* orthorhombic Sn2ZrC3 in Imm2: DFT-HSE06 calculated VBM–CBM gap 1.8 eV
* tetragonal Li2CaSr3 in P4/mmm: DFT-r2SCAN ρ_ab (phonon-limited, 300 K) 14.63 uOhm cm, c-axis resistivity due to electron-phonon scattering at 300 K 17.08 uOhm cm, λ_e-ph 0.185, electronic mean free path ℓ at 300 K 14.58 nm
* YAlO3 in P3m1, -3% biaxial strain in the (0001) plane, other dimensions held: MACE-MPA-0 (machine-learned potential) elastic strain energy 28.06 meV atom⁻¹, average in-plane normal stress (+ tensile, − compressive) -12.11 GPa
* monoclinic SnCdCu2SeTe3 in Cm, +3% strain along the [010] axis, no transverse cell relaxation: DFT-PBEsol lowest ω_opt(Γ) (< 0 if imaginary) 44.55 cm-1